Calculated properties

compound, case, method, remark, ¹H a_iso [MHz], principal hyperfine parameter Aii of ¹H (smallest in magnitude) [MHz], ¹H hyperfine interaction along the principal axis of second-strongest coupling [MHz], largest-magnitude principal value of the ¹H hyperfine tensor [MHz]
amorphous In-Ga-Zn oxide (In:Ga:Zn = 1:2:1), "H atom (no metal; nearest O at 2.42 and 2.93 Å; H at 0.748 Å) at an O vacancy with two H 2.4 and 2.7 Å away (charge +1; as H2; the missing O was bonded to 1 In, 1 Ga and 1 Zn; the metals nearest to the vacant site are Ga at 2.0 Å, Zn at 2.0 Å, In at 2.9 Å, Ga at 3.1 Å and Ga at 3.2 Å)", HSE06 on r2SCAN geometries, not checked against measurements; a learned potential made the glass; this form is never the stable one in HSE06, 3.3, 0.1, -2.7, 12.5